Simulation summary

At the hybrid DFT (HSE06) level, a (010)-oriented surface of Pt$_{2}$B (Fddd) (6.4 Å film) shows a computed bandgap energy of 0.00 eV. At the SevenNet-l3i5 (machine-learned potential) level, CoFe$_{9}$Mn$_{2}$ (P$\bar{6}$m2) (remark: not the ground state) shows a ΔE$_{f}$ of -0.08 eV per atom.